Computed values

crystal & space group & case & theory & remark & substitutional energy [eV] \\
\hline
chalcopyrite silver aluminium sulfide & - & Li atom occupying an Al lattice site, substitution level 1/10 & r2SCAN meta-GGA & - & 2.76 \\
B2 CuPd & Pm-3m & Ta atom occupying a Pd lattice site, substitution level 1/16 & DFT (PBEsol) & - & -0.52 \\
Al$_3$GaP$_2$Sb$_2$ & Cm & Sn atom occupying a Sb lattice site (site 2 of 2), substitution level 1/12 & DFT-LDA & doubtful: it includes the strain energy of another functional's geometry & 0.92 \\
Ti3AlC & Pm-3m & Ga substituting for Al, 1 in 8 & HSE06 hybrid DFT & - & -0.17 \\
Hf$_4$BN$_2$ & Cmcm & O atom occupying a N lattice site, substitution level 1/12 & MACE-MPA-0 (machine-learned potential) & - & -1.70 \\
niobium diarsenide & C2/m & Li atom occupying an As lattice site (8-fold site), substitution level 1/24 & HSE06 hybrid DFT & - & 2.54 \\
Sn$_2$Pb$_3$S$_2$Te$_3$ & Cm & In atom occupying a Sn lattice site (next to 3 S and 3 Te), substitution level 1/6 & DFT-LDA & doubtful: it includes the strain energy of another functional's geometry & 0.29 \\
Ga$_{12}$PtY$_4$ & Im-3m & Sn atom occupying a Ga lattice site (12-fold site), substitution level 1/24 & HSE06 hybrid DFT & doubtful: it includes the strain energy of another functional's geometry & 0.67 \\
Ni2GaSi & P4/mmm & Co substituting for Ni, 1 in 16 & HSE06 hybrid DFT & - & 0.63 \\
La4SiAs2Se & P2/m & Sb substituting for Si, 1 in 4 & SevenNet-l3i5 (machine-learned potential) & - & -1.50 \\
Sr3RhN3 & P63/m & Co substituting for Rh, 1 in 4 & DFT (PBEsol) & - & -0.50 \\
rhombohedral nickel carbide & - & F atom occupying a C lattice site, substitution level 1/8 & TM & doubtful: it includes the strain energy of another functional's geometry & 0.60 \\
1T-HfS2 & P-3m1 & Rh substituting for Hf, 1 in 9 & vdW-DF3-opt1 & - & 4.47 \\
Cd$_7$MgTe$_8$ & R3m & Sb atom occupying a Te lattice site (site 2 of 8), substitution level 1/24 & SevenNet-0 (machine-learned potential) & - & 0.79 \\
C40 molybdenum disilicide & - & Ru atom occupying a Si lattice site, substitution level 1/18 & rVV10 & doubtful: it includes the strain energy of another functional's geometry & 1.59 \\
AlCuMo$_3$Nb$_3$ & R3 & Pt atom occupying a Cu lattice site, substitution level 1/4 & DFT (PBEsol) & - & -1.88 \\
AlCu$_4$Ti$_3$ & Pmm2 & Zn atom occupying an Al lattice site, substitution level 1/4 & DFT (PBEsol) & - & 0.74 \\
Ge$_5$Si$_7$ & P2 & Al atom occupying a Ge lattice site (site 1 of 3), substitution level 1/10 & PET-OMat-S (machine-learned potential) & - & 0.44 \\
rutile germania & - & Ir atom occupying a Ge lattice site, substitution level 1/8 & HSE06 hybrid DFT & doubtful: it includes the strain energy of another functional's geometry & 3.06 \\
CuAgAsO$_4$ & I-4 & Pt atom occupying an Ag lattice site, substitution level 1/4 & MACE-MPA-0 (machine-learned potential) & - & 0.95 \\
CsPbBr3 & Cmcm & Se substituting for Br (4-fold site), 1 in 18 & DFT (PBEsol) & doubtful & 2.36 \\
AlGaPSb & Pm & Zn atom occupying an Al lattice site (site 1 of 3), substitution level 1/12 & WC & doubtful: it includes the strain energy of another functional's geometry & 0.80 \\
Ca3YAl8 & P3m1 & Sn substituting for Al (site 3 of 4), 1 in 24 & DFT-LDA & doubtful: it includes the strain energy of another functional's geometry & -0.13 \\
CrTi$_3$N$_4$ & Pmmm & W atom occupying a Ti lattice site (site 2 of 2), substitution level 1/12 & SOGGA & doubtful: it includes the strain energy of another functional's geometry & 3.53 \\
6R-tantalum disulfide & R3m & Si atom occupying a S lattice site (site 3 of 4), substitution level 1/16 & vdW-DF2 & doubtful: this method may have relaxed the cell to another structure than the given one & 3.00 \\
Ge5Si3 & P-4m2 & In substituting for Ge (site 3 of 3), 1 in 20 & OFR2 & doubtful: it includes the strain energy of another functional's geometry & 0.73 \\
Zr$_5$C$_3$N$_2$ & C2/m & Ti atom occupying a Zr lattice site (site 3 of 3), substitution level 1/15 & MACE-MPA-0 (machine-learned potential) & - & 0.47 \\
MgCa$_2$O$_3$ & P-3m1 & Cu atom occupying a Mg lattice site, substitution level 1/4 & rVV10 & doubtful: it includes the strain energy of another functional's geometry & 4.81 \\
InIr$_8$La$_3$ & R3m & Sn atom occupying an In lattice site, substitution level 1/4 & HSE06 hybrid DFT & - & 0.02 \\
MgHgZn2Te4 & I-4 & Ga substituting for Zn (site 1 of 2), 1 in 8 & HSE06 hybrid DFT & doubtful & 1.35 \\
W$_3$NbCN$_3$ & Cm & Sb atom occupying a W lattice site (next to 1 C and 5 N), substitution level 1/9 & HSE06 hybrid DFT & doubtful: it includes the strain energy of another functional's geometry & 4.14 \\
L12 SnPd$_3$ & Pm-3m & Sc atom occupying a Pd lattice site, substitution level 1/24 & MS-PBEl & doubtful: it includes the strain energy of another functional's geometry & -1.21 \\